Simulation summary

transition-state theory with Eckart tunneling on CCSD(T)//ωB97X-D3(BJ) gives the gas-phase oxidative addition Ir(MeCp) + H2O → IrH(MeCp)(OH) (remark: the same calculation in ωB97M-V missed its lab check on rates; needs a change of spin, so may be far slower; overstated, as the saddle lies below the reactants; may be far slower at low pressure; strong spin-orbit coupling is left out; its basis overbinds saddles with such heavy atoms, so the barrier is probably too low) a decadic logarithm of the infinite-pressure rate coefficient in cm³ s⁻¹ molecule⁻¹ for the singlet route at 100 °C of -9.3, a decadic logarithm of the infinite-pressure rate coefficient in cm³ s⁻¹ molecule⁻¹ for the singlet route at 200 °C of -9.2, a decadic logarithm of the infinite-pressure rate coefficient in cm³ s⁻¹ molecule⁻¹ for the singlet route at 300 °C of -9.2 and a decadic logarithm of the infinite-pressure rate coefficient in cm³ s⁻¹ molecule⁻¹ for the singlet route at 400 °C of -9.3.
transition-state theory with Eckart tunneling on PBE0-D3(BJ)//ωB97X-D3(BJ) predicts that the gas-phase ligand exchange Ni(CH2CHCH2)Cp + Al(CH3)3 → Ni(CH2CHCH2)(CH3) + Al(CH3)2Cp (remark: not checked against measurements; in ωB97M-V at 300 °C it's limited by the products' separation, so only an upper bound) has a base-10 logarithm of the limiting high-pressure rate constant k∞ in cm³ molecule⁻¹ s⁻¹ at 100 °C of -26.6, a base-10 logarithm of the limiting high-pressure rate constant k∞ in cm³ molecule⁻¹ s⁻¹ at 200 °C of -22.7, a base-10 logarithm of the limiting high-pressure rate constant k∞ in cm³ molecule⁻¹ s⁻¹ at 300 °C of -20.1 and a base-10 logarithm of the limiting high-pressure rate constant k∞ in cm³ molecule⁻¹ s⁻¹ at 400 °C of -18.8.
transition-state theory with Eckart tunneling on r2SCAN-D4//ωB97X-D3(BJ) gives the gas-phase protolysis Ir(CH2CHCH2)(CO)3 + CH3OH → Ir(CH3O)(CO)3 + CH3CHCH2 (remark: the same calculation in ωB97M-V missed its lab check on rates) a base-10 logarithm of the limiting high-pressure rate constant k∞ in cm³ molecule⁻¹ s⁻¹ at 100 °C of -21.3, a base-10 logarithm of the limiting high-pressure rate constant k∞ in cm³ molecule⁻¹ s⁻¹ at 200 °C of -19.9, a base-10 logarithm of the limiting high-pressure rate constant k∞ in cm³ molecule⁻¹ s⁻¹ at 300 °C of -19.0 and a base-10 logarithm of the limiting high-pressure rate constant k∞ in cm³ molecule⁻¹ s⁻¹ at 400 °C of -18.3.
transition-state theory with Eckart tunneling on PW6B95-D3(BJ)//ωB97X-D3(BJ) predicts that the gas-phase protolysis Rh(C2H4)2Cp + N2H4 → Rh(NH2NH)(C2H4)2 + CpH (remark: the same calculation in ωB97M-V missed its lab check on rates) has a base-10 logarithm of the limiting high-pressure rate constant k∞ in cm³ molecule⁻¹ s⁻¹ at 100 °C of -35.1, a base-10 logarithm of the limiting high-pressure rate constant k∞ in cm³ molecule⁻¹ s⁻¹ at 200 °C of -30.9, a base-10 logarithm of the limiting high-pressure rate constant k∞ in cm³ molecule⁻¹ s⁻¹ at 300 °C of -28.1 and a base-10 logarithm of the limiting high-pressure rate constant k∞ in cm³ molecule⁻¹ s⁻¹ at 400 °C of -26.1.